Calculated properties

* DyPt2Si2 in I4/mmm: DFT (r2SCAN) 5d-projected local density of states at the Fermi level per eV per dysprosium atom 0.62, 5d-projected local density of states at the Fermi level per eV per platinum atom 0.50, 3p-projected local density of states at the Fermi level per eV per silicon atom 0.33
* hexagonal Ba$_3$Rh$_2$MoO$_9$ in No. 194: r2SCAN shifted to the HSE06 gap calculated absorption onset energy minus bandgap 0.08 eV, direct absorption onset at α = 10 μm⁻¹ 2.61 eV, absorption coefficient at 589 nm from direct transitions 0.00 per μm, maximum theoretical PV efficiency for a 0.5-micrometer-thick absorber (direct absorption only) 12.4 %
* rhombohedral Na$_4$PaPu$_3$S$_8$ in No. 166: hybrid DFT (HSE06) calculated band gap in one spin channel 3.91 eV
* C4H12B10O4 in P-1: r2SCAN+rVV10 m$_e$* along [1$\bar{1}$$\bar{1}$] 0.85 mₑ, effective electron mass at 10° to the [11$\bar{1}$] direction 6.3 mₑ, effective electron mass at 14° to the [1$\bar{1}$1] direction 11 mₑ
* monoclinic K$_2$Mn$_3$Br$_8$ in No. 12: r2SCAN+U+rVV10 shifted to the HSE06 gap long-wavelength refractive index 1.79, electronic dielectric constant 3.20, refractive index n (λ = 589 nm) 1.83, double refraction at long wavelengths 0.016, Δn(589 nm) 0.019, Abbe number 31
* Pb3(XeF2)11(PF6)6 in C2/m: r2SCAN+rVV10 Pb 6s orbital occupancy per atom 1.9, occupied Pb 6s band center relative to the valence band maximum -3.71 eV, Pb 6p orbital occupancy per atom 0.6, occupied Pb 6p band center relative to the valence band maximum -3.87 eV, P 3p orbital occupancy per atom 0.8, occupied P 3p band center relative to the valence band maximum -5.72 eV
* orthorhombic V$_6$Ru$_5$Pt in No. 65: DFT (r2SCAN) platinum site moment 0.29 Bohr magnetons
* Ag2SbS3 in Imm2: r2SCAN+rVV10 4d-projected local density of states at the Fermi level per eV per silver atom 0.15, 5s-projected local density of states at the Fermi level per eV per antimony atom 0.084, 5p-projected local density of states at the Fermi level per eV per antimony atom 0.14, 3p-projected local density of states at the Fermi level per eV per sulfur atom 0.28